rev-vdW-DF2 predicts that loss of one I atom from adsorbed MoOI4 to the surface, forming MoOI3* and I*, on Si-terminated Mo5Si3(110) has a Mo-I separation at the saddle point for the dissociating bond of 3.38 angstrom, a magnitude of the TS imaginary frequency with the slab atoms held fixed of 50 1/cm, a net adsorbate charge at the transition state from Bader analysis of -1.55 e and a ΔE_ZPE‡ for the forward reaction of -0.01 eV.